## Nb3AlN2 (space group P63/mmc), -1% biaxial strain in the (0001) plane
r²SCAN+SOC results
N(E) within ~0.4 eV of E_F: 0.603 states/eV per atom
E_strained − E_unstrained: 2.955 meV per atom
average in-plane normal stress (+ tensile, − compressive): -3.069 GPa